{"formula": "monoclinic aluminium niobate", "case": "N-on-O substitution (site 2 of 4), 1 in 32", "xc": "HSE06@PBE", "theoretical HOMO-LUMO energy gap ΔEHL [eV]": 2.354, "net magnetic moment of the simulation cell (spin only) [μ_B]": 1, "maximum site-projected spin moment [μ_B]": 0.254}
{"formula": "S", "sg": "P3221", "case": "Sb substituting for S, 1 in 27", "xc": "mBJ", "theoretical HOMO-LUMO energy gap ΔEHL [eV]": 2.080}
{"formula": "TaNb3Sb4", "sg": "Pmm2, No. 25", "case": "neutral Nb-on-Ta antisite, 32-atom cell", "xc": "DFT-LDA", "theoretical HOMO-LUMO energy gap ΔEHL [eV]": 0.000}
{"formula": "Al2NP", "sg": "R3m, No. 160", "case": "Si-on-Al substitution (4-fold site), 25% Si", "xc": "GGA-PBE", "theoretical HOMO-LUMO energy gap ΔEHL [eV]": 0.000}
{"formula": "Cd2Sn2AsP3", "sg": "C2, No. 5", "case": "neutral As-on-Cd antisite, 32-atom cell", "xc": "GGA-PBE", "theoretical HOMO-LUMO energy gap ΔEHL [eV]": 0.000}
{"formula": "Mg4SnPbO8", "sg": "F-43m, No. 216", "xc": "HSE06@PBE", "theoretical HOMO-LUMO energy gap ΔEHL [eV]": 2.448}
{"formula": "LiCa3MgB3N6", "sg": "R-3m, No. 166", "case": "C-on-N substitution, 1 in 12", "xc": "PBE0", "theoretical HOMO-LUMO energy gap ΔEHL [eV]": 1.999, "net magnetic moment of the simulation cell (spin only) [μ_B]": 1, "maximum site-projected spin moment [μ_B]": 0.207}
{"formula": "stannite copper zinc tin sulfide", "case": "neutral Cu-on-Sn antisite, 32-atom cell", "xc": "GGA-PBEsol", "theoretical HOMO-LUMO energy gap ΔEHL [eV]": 0.000}
{"formula": "SnSi4C5", "sg": "P3m1, No. 156", "case": "B-on-C substitution (site 1 of 5), 20% B", "xc": "GGA-PBEsol", "theoretical HOMO-LUMO energy gap ΔEHL [eV]": 0.000}
{"formula": "GeSi5", "sg": "Imm2, No. 44", "case": "neutral Si-site vacancy (next to 4 Si), 30-atom cell", "xc": "rev-vdW-DF2", "theoretical HOMO-LUMO energy gap ΔEHL [eV]": 0.000}
{"formula": "SnC", "sg": "P63mc", "case": "neutral Sn vacancy (site 1 of 3), 36-atom cell", "xc": "GGA-PBE", "remark": "doubtful: the moment doesn't fit the electron count, so bands are partly filled on this k-mesh", "theoretical HOMO-LUMO energy gap ΔEHL [eV]": 0.000}
{"formula": "HgZnTe2", "sg": "R3m, No. 160", "case": "Sb-on-Zn substitution, 1 in 7", "xc": "DFT-LDA", "theoretical HOMO-LUMO energy gap ΔEHL [eV]": 0.000}